Simulation summary

[PET-OMat-S (machine-learned potential)] Ti3Pt2Al in P4/mmm: formation energy = -0.7 eV/atom
[SevenNet-l3i5 (machine-learned potential)] Ti₃WCN₃ in #123: formation energy = -1.2 eV/atom
[GGA-PBEsol] BaSrAuAs in #216: formation energy = -0.9 eV/atom
[GGA-PBEsol] HfSnGe₂O₈ in #8: formation energy = -2.1 eV/atom
[r2SCAN+SOC] In₂B₃As₂Sb₃ in #160: formation energy = 0.2 eV/atom
[DFT-LDA] ScRh₂Ag in #123: formation energy = -0.5 eV/atom
[DFT-LDA] Ag₂CS₃ in #11 (remark: doubtful: it includes the strain energy of another functional's geometry): formation energy = 0.1 eV/atom
[HSE] Ge₅SSe₃Te in #107: formation energy = -0.1 eV/atom
[PET-OMat-S (machine-learned potential)] LiGePSe in #160: formation energy = -0.5 eV/atom
[GGA-PBEsol] Y3IrCu2Al3 in P-62m: formation energy = -0.6 eV/atom
[GGA-PBEsol] Ca₄Mg₄SnGe₃ in #107: formation energy = -0.6 eV/atom
[GAM] CaZn₂AlSi in #119: formation energy = 0.1 eV/atom
[GGA-PBEsol] Cu₂CdSiS₄ in #121: formation energy = -0.5 eV/atom
[PBEsol+D3] InGa₃Al₂As₆ in #8 (remark: doubtful: it includes the strain energy of another functional's geometry): formation energy = -0.3 eV/atom
[PET-MAD-S 1.6 (machine-learned potential)] ZnAl₂HfN₄ in #121: formation energy = -1.3 eV/atom
[r2SCAN+D3(BJ)] Ga6Se5S in Cm: formation energy = -0.7 eV/atom
[vdW-DF-cx] PtZn₂Cu₄ in #139: formation energy = -0.1 eV/atom
[optB88-vdW] LaPdGaAl in #160: formation energy = -0.7 eV/atom
[HSE] RbPS₂ in #9: formation energy = -0.7 eV/atom
[GGA-PBEsol] ScGeNO₂ in #74: formation energy = -1.8 eV/atom
[r²SCAN] BaSrAg₂Te₂F₂ in #99: formation energy = -2.2 eV/atom
[MS-B86bl] CaMgScWO₆ in #8: formation energy = -2.6 eV/atom
[PET-OMAD-S (machine-learned potential)] HfTaV₂Ge₂ in #99: formation energy = -0.6 eV/atom
[r2SCAN+D4] LiLuC2O6 in R-3: formation energy = -2.3 eV/atom